Simulation summary

1. the reaction SiCl3I* → SiCl3* + I* on Ni/Si-terminated NiSi(111): rev-vdW-DF2 (remark: this method missed its lab check) activation barrier from the adsorbed reactant 0.43 eV, energy of the transition state relative to the gas-phase reactant -0.14 eV
2. the reaction CH2NH2* → CH2NH* + H* on Si-terminated hexagonal MoSi2(10-11): rev-vdW-DF2 (remark: this method missed its lab check; the surface itself rearranges) activation barrier from the adsorbed reactant 0.90 eV
3. WO3(ads) → WO2(ads) + O(ads) on the W(110) surface: r2SCAN+rVV10//rev-vdW-DF2 (remark: the same calculation in rev-vdW-DF2 missed its lab check) activation barrier from the adsorbed reactant 0.40 eV, energy of the transition state relative to the gas-phase reactant -6.27 eV
4. SiH(CH3)2(ads) → Si(CH3)2(ads) + H(ads) on the Ru(0001) surface: RPBE//rev-vdW-DF2 activation barrier from the adsorbed reactant 0.06 eV
5. bond-breaking step that turns adsorbed CH3CNCH2 into adsorbed CH3CNCH plus hydrogen adatom on Al/Ir-terminated IrAl(110): r2SCAN+rVV10//rev-vdW-DF2 (remark: the same calculation in rev-vdW-DF2 missed its lab check) activation barrier from the adsorbed reactant 0.37 eV
6. the reaction SiHN(CH3)2* → N(CH3)2* + SiH* on Mo(110): r2SCAN+rVV10//rev-vdW-DF2 (remark: the same calculation in rev-vdW-DF2 missed its lab check) activation barrier from the adsorbed reactant 0.48 eV
7. SiCl2CH3(ads) → SiClCH3(ads) + Cl(ads) on the Ir(111) surface: RPBE//rev-vdW-DF2 activation barrier from the adsorbed reactant 0.47 eV
8. the reaction AlH2Br* → AlH2* + Br* on Al-terminated Al3Ti(110): rev-vdW-DF2 (remark: this method missed its lab check; the top lies below the separated reactants or products) activation barrier from the adsorbed reactant 0.21 eV, energy of the transition state relative to the gas-phase reactant -1.75 eV
9. the reaction SiHN(CH3)2* → N(CH3)2* + SiH* on Ru/Si-terminated CsCl-type RuSi(110): r2SCAN+rVV10//rev-vdW-DF2 (remark: the same calculation in rev-vdW-DF2 missed its lab check) activation barrier from the adsorbed reactant 1.12 eV
10. reaction Mo(CO)* → Mo* + CO* on Si-terminated Mo3Si(110): rev-vdW-DF2 (remark: this method missed its lab check; an earlier saddle may be higher) activation barrier from the adsorbed reactant 0.35 eV
11. splitting of CHNH* into co-products CH* and NH* on the (111) face of rhodium: rev-vdW-DF2 (remark: this method missed its lab check) activation barrier from the adsorbed reactant 1.01 eV
12. bond-breaking step that turns adsorbed CH3CHCH into adsorbed CH3CCH plus hydrogen adatom on Al/Ni-terminated NiAl(110): RPBE//rev-vdW-DF2 activation barrier from the adsorbed reactant 0.80 eV
13. splitting of SiH3SiH2SiH2* into SiH2SiH2* and SiH3* on the TaSi2(10-12) surface with silicon as the outermost layer: r2SCAN+rVV10//rev-vdW-DF2 (remark: the same calculation in rev-vdW-DF2 missed its lab check) activation barrier from the adsorbed reactant 0.29 eV
14. SiHCl* dissociation to SiCl* + H* on Si-terminated PtSi(011) (cell axes ordered b < a < c): rev-vdW-DF2 (remark: this method missed its lab check) activation barrier from the adsorbed reactant 0.46 eV
15. dissociation of adsorbed SiIN(CH3)2 into SiN(CH3)2* and I* on Si-terminated t-WSi2(112) (tetragonal): RPBE//rev-vdW-DF2 activation barrier from the adsorbed reactant 0.06 eV
16. the reaction Ni(CH2CHCH)(Cp)* → Ni(Cp)* + CH2CHCH* on Si-terminated NiSi2(111): r2SCAN+rVV10//rev-vdW-DF2 (remark: the same calculation in rev-vdW-DF2 missed its lab check; DFT didn't follow the whole path) activation barrier from the adsorbed reactant 0.22 eV